Computed values

A Zn atom (with a share of the trapped electrons; neighbours O at 1.93, 1.97 and 2.16 Å; nearest metal Zn at 2.38 Å; 1.95 Å from the defect) at an O vacancy (charge 0; the missing O was bonded to 5 Zn; nearest metals Zn at 1.9 Å, Zn at 2.0 Å, Zn at 2.1 Å, Zn at 2.4 Å and Zn at 2.6 Å) in amorphous oxide of Ga and Zn in the atomic ratio 1:5 was studied in r²SCAN ΔSCF (remark: not checked against measurements; a learned potential made the glass), where its ΔBE(Zn 2p) relative to the Zn mean in the defect-free film equals 0.00 eV.

A Zn atom (neighbours O at 1.96, 2.12 and 2.15 Å; H at 1.78 Å; nearest metal Zn at 2.51 Å; 1.56 Å from the defect) at an O vacancy holding one H (charge -1; as H on metal; the missing O was bonded to 1 Ga and 3 Zn; nearest metals Zn at 1.6 Å, Zn at 1.8 Å, Ga at 1.9 Å, Zn at 2.0 Å and In at 3.4 Å) in amorphous InGaZnO4 was studied in HSE06 ΔSCF on r²SCAN geometries (remark: not checked against measurements; a learned potential made the glass; metals trap two of the electrons, and in HSE06 such forms are almost never as stable as charge +1; without the cell's charged background, about 0.2 eV higher per unit of positive charge), where its ΔBE(Zn 2p) relative to the Zn mean in the defect-free film equals -0.01 eV.

Within r²SCAN ΔSCF, the metal atom (of those within 4 Å) whose 1s level changes most at interstitial H (charge +1) in amorphous In-Zn oxide (In:Zn = 2:1) (remark: not checked against measurements; a learned potential made the glass; without the cell's charged background, about 0.2 eV higher per unit of positive charge; some sites aren't minima in HSE06; some sites include a lasting rearrangement of the glass) is found to have a Zn 2p ⟨ΔEb⟩ over 14 Zn sites (zero at the mean Zn binding energy of the film without defects) of 0.36 eV, a min. ΔBE(Zn 2p) (14 Zn sites, vs. mean Zn BE of the defect-free film) of -0.06 eV, a maximum ΔEB(Zn 2p) over 14 Zn-occupied sites, referenced to the mean for Zn in the defect-free film of 0.73 eV, a mean shift in Zn 2p core-electron binding energy (ΔCEBE) across the 9 sites whose first coordination shell is 4 O, measured from the Zn average in the defect-free film of 0.40 eV and a mean shift in Zn 2p core-electron binding energy (ΔCEBE) across the 4 sites whose first coordination shell is 5 O, measured from the Zn average in the defect-free film of 0.15 eV.

Within HSE06 ΔSCF on r²SCAN geometries, a Zn atom (with a share of the trapped electrons; neighbours O at 1.95, 1.99 and 2.05 Å; nearest metal In at 2.54 Å; 4.71 Å from the defect) at interstitial H (charge -1; as a hydroxyl; nearest metals Zn at 2.3 Å, In at 2.6 Å, Ga at 2.8 Å, In at 2.9 Å and Zn at 3.0 Å) in amorphous multicomponent oxide with In, Ga and Zn cations in a mole ratio of 5:1:3 (remark: not checked against measurements; a learned potential made the glass; it may ionize in a larger cell; metals trap two of the electrons, and in HSE06 such forms are almost never as stable as charge +1; without the cell's charged background, about 0.2 eV higher per unit of positive charge) is found to have a ΔBE(Zn 2p) relative to the Zn mean in the defect-free film of -0.12 eV.

A Zn atom (neighbours O at 1.98, 1.98, 2.00 and 2.01 Å; nearest metal Ga at 2.79 Å) in amorphous multicomponent oxide with In, Ga and Zn cations in a mole ratio of 1:2:1 (defect-free, quenched sample 6) was studied in LAK ΔSCF on r²SCAN geometries (remark: not checked against measurements; a learned potential made the glass), where its ΔBE(Zn 2p) relative to the Zn mean in the defect-free film equals 0.05 eV.

Within LAK ΔSCF on r²SCAN geometries, a Zn atom (with a share of the trapped electrons; neighbours O at 1.96 and 2.02 Å; H at 1.84 Å; nearest metal Ga at 2.46 Å; 1.58 Å from the defect) at an O vacancy holding one H (charge -1; as H on metal; the missing O was bonded to 1 In, 2 Ga and 1 Zn; nearest metals Zn at 1.6 Å, Ga at 2.0 Å, Ga at 2.1 Å, In at 2.5 Å and Ga at 2.9 Å) in amorphous In-Ga-Zn oxide (In:Ga:Zn = 2:3:1) (remark: not checked against measurements; a learned potential made the glass; it may ionize in a larger cell; metals trap two of the electrons, and in HSE06 such forms are almost never as stable as charge +1; without the cell's charged background, about 0.2 eV higher per unit of positive charge) is found to have a ΔBE(Zn 2p) relative to the Zn mean in the defect-free film of 0.19 eV.

A Zn atom (neighbours O at 1.87, 1.89 and 2.01 Å; nearest metal Zn at 3.18 Å; 2.47 Å from the defect) at an O vacancy (charge +2; the missing O was bonded to 1 In, 1 Ga and 2 Zn; nearest metals Ga at 2.3 Å, Zn at 2.3 Å, Zn at 2.5 Å, In at 2.6 Å and Zn at 3.1 Å) in amorphous multicomponent oxide with In, Ga and Zn cations in a mole ratio of 3:2:1 was studied in HSE06 ΔSCF on r²SCAN geometries (remark: not checked against measurements; a learned potential made the glass; without the cell's charged background, about 0.2 eV higher per unit of positive charge), where its ΔBE(Zn 2p) relative to the Zn mean in the defect-free film equals 0.85 eV.

Within r²SCAN ΔSCF on HSE06 geometries, a Zn atom (bonded to 4 O at 1.97 to 2.18 Å; 4.5 Å from the defect's centre; 0.9 Å into the amorphous InGaZnO4 from the interface) at an O vacancy with 2 N in place of 2 O beside it (charge +6; 4.0 Å into the amorphous InGaZnO4 from the interface) in a stack of amorphous SiO2 on amorphous InGaZnO4 (model 2) (remark: atoms' shifts narrowly missed their lab check; one small model of the interface; includes a wider rearrangement of the stack; an unsure alignment; atoms move off their sites; the defect has rebonded away from its first site) is found to have a Zn 2p core-level shift (CLS) referenced to the same atom in the defect-free cell of 1.67 eV.

Within LAK ΔSCF on r²SCAN geometries, a Zn atom (neighbours O at 1.94 and 1.99 Å; H at 1.59 and 1.74 Å; nearest metal Zn at 2.83 Å; 1.59 Å from the defect) at an O vacancy holding two H (charge 0; as two H on metals; the missing O was bonded to 4 Zn; nearest metals Zn at 1.7 Å, Zn at 2.0 Å, Zn at 2.5 Å, Zn at 3.1 Å and Zn at 3.4 Å) in amorphous oxide of In and Zn in the atomic ratio 1:3 (remark: not checked against measurements; a learned potential made the glass; includes a lasting rearrangement of the glass) is found to have a ΔBE(Zn 2p) relative to the Zn mean in the defect-free film of 0.11 eV.

A Zn atom (bonded to 4 O at 1.94 to 2.19 Å; 2.5 Å from the defect's centre; 1.1 Å into the amorphous InGaZn4O7 from the interface) at an O vacancy with added H (charge +3; 1.0 Å into the amorphous HfO2 from the interface) in a stack of amorphous HfO2/amorphous InGaZn4O7 heterostructure was studied in PBEsol ΔSCF on HSE06 geometries (remark: atoms' shifts narrowly missed their lab check; one small model of the interface; includes a wider rearrangement of the stack; atoms move off their sites; the passivant doesn't stay bonded at the defect), where its Zn 2p CLS vs. mean BE inside defect-free a-InGaZn4O7 equals 0.53 eV, its initial-state Zn 2p CLS vs. the mean line of the defect-free a-InGaZn4O7 interior equals 0.49 eV and its Zn 2p final-state shift, referenced to the mean peak position in the interior of the pristine amorphous InGaZn4O7 equals 0.04 eV.

The Cl(Se)–H(i) pair in zinc blende ZnSe (charge 0, atom: Zn with 1 H at 1.69 Å, 3 Se at 2.44 to 2.63 Å and 1 Cl at 2.94 Å, 1.7 Å from the defect) was studied in PBEsol ΔSCF on r²SCAN geometries (remark: such values missed their lab check, which had only other elements), where its ΔEB(Zn 2p) relative to the perfect crystal equals -0.09 eV.

Within HSE06 ΔSCF on r²SCAN geometries, a Zn atom (neighbours O at 1.93, 1.98, 2.02 and 2.40 Å; nearest metal Zn at 2.98 Å; 2.41 Å from the defect) at interstitial H (charge +1; as a hydroxyl; nearest metals Zn at 2.3 Å, Zn at 2.4 Å, Zn at 2.5 Å, Zn at 2.6 Å and Zn at 3.1 Å) in amorphous In-Zn oxide (In:Zn = 1:5) (remark: not checked against measurements; a learned potential made the glass; without the cell's charged background, about 0.2 eV higher per unit of positive charge) is found to have a ΔBE(Zn 2p) relative to the Zn mean in the defect-free film of 0.83 eV.